Simulation summary

Task: estimate the optB88-vdW//r²SCAN+rVV10 result for the reaction [C2H3O2]* + RuCp2 → C5H5* + [C2H3O2]Ru(C5H5) (RuCp2 = bis(cyclopentadienyl)ruthenium) at a full inhibitor layer of acetic acid (bound by AcOH + OH* → C2H3O2* + H2O; 0.7 per nm²) on methylated a-SiO2 slab modeling SiOCH, bearing 2.8 Si-CH3 groups and 1.4 OH groups per nm² (in-plane cell area 1.45 nm²) (remark: not checked against measurements; a higher saddle may lie on the way; from a constrained structure, not a true saddle; one patch of a glass that a learned potential made; the slab may have a lower form).
Answer: ΔETS (vs. separated reactants) 2.77 eV and Ea from the adsorbed state 3.50 eV